DFT results

Formula, Symmetry, Method, Remark, Excess enthalpy over a mechanical mixture of I-4m2 KLiZnTe2 and I-4m2 KNaZnTe2 [meV/atom]
K2NaLiZn2Te4, C222, HSE06 hybrid DFT, doubtful: it includes the strain energy of another functional's geometry, -1.159